Simulation summary

Calculations on Ge on Zr's site next to interstitial O in monoclinic ZrO2 (P21/c) (charge +2, on the O site with 3 Zr at 2.05 to 2.16 Å, atom: Zr with 8 O at 2.06 to 2.34 Å, 2.3 Å from the defect) with DFT-r2SCAN yield a ground-state partial charge on zirconium from Bader analysis of 2.68 e and a Δq_Bader(Zr) relative to the pristine bulk of 0.01 e.
With PBE0-D3(BJ) on r2SCAN+rVV10 geometries, we obtain for the reaction Si-C + HF → Si-F + H-C of one molecule with one Si-C bond in organosilicate glass (SiCOH) with 25% of its bridges as Si-CH₂-Si (Si₃₂C₁₆O₄₈H₃₂ model) (for one representative 1.86 Å Si–C bond, attacked Si coordinated by 2 O and 2 C, leaving C by 2 H and 2 Si, at 107°, 110° and 115° to the breaking bond) (remark: barely checked against measurements; the glass is a bond-switching model; probably about 0.2 eV too low, to judge by coupled cluster on molecules) an energy of the transition state with respect to the separated reactants (free molecule and glass) of 1.70 eV and a ΔE‡ relative to the molecule's lowest minimum beside the bond of 2.15 eV.